Computed values

The (110) surface of NbMo (Pm-3m) (6.8 Å film) was studied in PBEsol, where its N(E) within ~0.2 eV of E_F equals 1.152 states/eV per atom.

Within r2SCAN+D3(BJ), Sc4TiIr5 (P4/mmm, tetragonal) (remark: doubtful) is found to have a N(E) within ~0.2 eV of E_F of 0.402 states/eV per atom.

a MgLa2Zn(110) slab (P4/mmm, tetragonal) (10.7 Å film) was studied in mBEEF, where its N(E) within ~0.2 eV of E_F equals 0.896 states/eV per atom.

Within HSE06, an Au2Cu2Sn3Bi(11-20) slab (P3m1, trigonal) (6.4 Å film) (remark: doubtful) is found to have a N(E) within ~0.2 eV of E_F of 0.354 states/eV per atom.

a Hf4BiAsP2(11-20) slab (P-6m2, hexagonal) (9.3 Å film) was studied in HSE06, where its N(E) within ~0.2 eV of E_F equals 0.257 states/eV per atom.

Within HISS, Ti6CuTe2 (P-62m, hexagonal) is found to have a N(E) within ~0.2 eV of E_F of 0.298 states/eV per atom.

Within PBEsol, a Pd2AgCu3(101) slab (P4/mmm, tetragonal) (11.4 Å film) is found to have a N(E) within ~0.2 eV of E_F of 0.314 states/eV per atom.

a SrMgTiPt2(100) slab (I-4m2, tetragonal) (6.4 Å film) was studied in HSE06, where its N(E) within ~0.2 eV of E_F equals 0.383 states/eV per atom.

Within WC, a Mg6PtAg2(10-11) slab (P-3m1, trigonal) (14.7 Å film) is found to have a N(E) within ~0.2 eV of E_F of 0.397 states/eV per atom.

a Fe2Pt2Pd5(010) slab (C2/m, monoclinic) (7.6 Å film) was studied in r2SCAN, where its N(E) within ~0.2 eV of E_F equals 0.729 states/eV per atom, its spin polarisation in the vicinity of the Fermi level equals -35.47 % and its largest on-site spin moment equals 3.579 μ_B.

Within HSE06, a (110) slab of Y8RuCu2 (about 10 Å thick (on the ordered crystal's own axes)) is found to have a N(E) within ~0.2 eV of E_F of 0.855 states/eV per atom.

a Sr8Ag(100) slab (I4/mmm, tetragonal) (20.5 Å film) was studied in optB88-vdW, where its N(E) within ~0.2 eV of E_F equals 1.174 states/eV per atom.

Within PBEsol, a (100) slab of LaCoNiAs2 (about 8 Å thick, with Ce for the outermost La) (remark: doubtful) is found to have a N(E) within ~0.2 eV of E_F of 1.424 states/eV per atom and a largest on-site spin moment of 0.535 μ_B.

a FeCo4Pt(10-10) slab (P6/mmm, hexagonal) (13.8 Å film) was studied in PBEsol, where its N(E) within ~0.2 eV of E_F equals 0.888 states/eV per atom, its spin polarisation in the vicinity of the Fermi level equals -63.88 % and its largest on-site spin moment equals 2.712 μ_B.

The (110) surface of YSc2Cu (Cmcm) (12.7 Å film) was studied in r2SCAN+rVV10, where its N(E) within ~0.2 eV of E_F equals 1.120 states/eV per atom.

The (110) surface of Fe4Ge (I4/m) (8.7 Å film) was studied in PBEsol, where its N(E) within ~0.2 eV of E_F equals 0.856 states/eV per atom, its spin polarisation in the vicinity of the Fermi level equals -27.41 % and its largest on-site spin moment equals 2.596 μ_B.

Within BEEF-vdW, a NiCu3(001) slab (Pmmn, orthorhombic) (17.2 Å film) is found to have a N(E) within ~0.2 eV of E_F of 0.427 states/eV per atom.

Within vdW-DF-cx, a Rh2Co3Ni(11-20) slab (P3m1, trigonal) (5.1 Å film) is found to have a N(E) within ~0.2 eV of E_F of 1.573 states/eV per atom, a spin polarisation in the vicinity of the Fermi level of -38.95 % and a largest on-site spin moment of 1.900 μ_B.

A (001) film of ErTiGe (about 8 Å thick, with La for the outermost Er) was studied in r2SCAN, where its N(E) within ~0.2 eV of E_F equals 0.523 states/eV per atom, its spin polarisation in the vicinity of the Fermi level equals 6.14 % and its largest on-site spin moment equals 0.773 μ_B.

Within HSE06, a WSb2S(010) slab (C2/m, monoclinic) (7.9 Å film) is found to have a N(E) within ~0.2 eV of E_F of 0.424 states/eV per atom.

Within PBEsol, Mg2Hf2Ti (I4/mmm, tetragonal) is found to have a N(E) within ~0.2 eV of E_F of 0.710 states/eV per atom, a G_VRH of 42.65 GPa, an E_VRH of 106.8 GPa, a single-crystal elastic constant C11 of 161.6 GPa, a single-crystal elastic constant C12 of 18.50 GPa and a single-crystal elastic constant C13 of 47.33 GPa.

Within AM05, a TiRuAgAl(100) slab (I-4m2, tetragonal) (7.5 Å film) is found to have a N(E) within ~0.2 eV of E_F of 0.545 states/eV per atom.

A (110) slab of MgSc3Pd2 (about 12 Å thick, with Zn for the outermost Mg) was studied in HSE06, where its N(E) within ~0.2 eV of E_F equals 0.581 states/eV per atom.

Within BEEF-vdW, Nb2Co7 (C2/m) is found to have a N(E) within ~0.2 eV of E_F of 1.423 states/eV per atom, a spin polarisation in the vicinity of the Fermi level of -52.72 % and a largest on-site spin moment of 1.052 μ_B.